zircon-type lutetium vanadate (I41/amd), +2.4% biaxial strain in the (001) plane, other dimensions held
functional: DFT-PBEsol
E_strain: 13.26 meV/atom
half-trace of the in-plane stress tensor (compression negative): 6.476 GPa

PdRuF6 (R-3), +1% biaxial strain in the (0001) plane, other dimensions held
functional: SevenNet-0 (machine-learned potential)
E_strain: 0.192 meV/atom
half-trace of the in-plane stress tensor (compression negative): 0.212 GPa

ordered Sc0.75Al0.25N (R-3m), +2% biaxial strain in the (0001) plane, other dimensions held
functional: PET-OMat-S (machine-learned potential)
E_strain: 13.31 meV/atom
half-trace of the in-plane stress tensor (compression negative): 9.556 GPa

chalcopyrite cadmium silicon diarsenide (I-42d), +2% biaxial strain in the (100) plane
functional: DFT-PBEsol
E_strain: 5.307 meV/atom
half-trace of the in-plane stress tensor (compression negative): 1.763 GPa

Si7C (Pmm2), -0.8% uniaxial strain along [100]
functional: DFT-HSE06
E_strain: 0.943 meV/atom
tension-positive uniaxial stress: -0.676 GPa

Sc3AsS2Se4 (Cm), +2.25% uniaxial strain along [010]
functional: MACE-MPA-0+D3(BJ) (machine-learned potential)
E_strain: 3.123 meV/atom
tension-positive uniaxial stress: 2.022 GPa

Ruddlesden-Popper Ba2SnO4 (I4/mmm), -0.8% biaxial strain in the (001) plane
functional: rigid-ion Morse (force field)
E_strain: 1.448 meV/atom
half-trace of the in-plane stress tensor (compression negative): -1.803 GPa

Pb5SnS5Se (P3m1), +3.6% biaxial strain in the (0001) plane, other dimensions held
functional: DFT-r2SCAN
E_strain: 23.77 meV/atom
half-trace of the in-plane stress tensor (compression negative): 3.635 GPa